Crystal, Case, Functional, Shortest bond length Hf-O [Å], Longest bond length Hf-O [Å], Bond length Hf-Cl (to the adsorbate) [Å]
pristine monoclinic HfO₂(1̄11), "surface Hf atom (bonded to 6 O, and to Cl of the adsorbate; 1.4 Å below the adsorbate-free surface's top heavy atom; one of 3 alike) beside intact adsorbed TiCl4, adsorbed at an areal density of 0.76/nm²", r2SCAN+rVV10, 2.03, 2.17, 2.77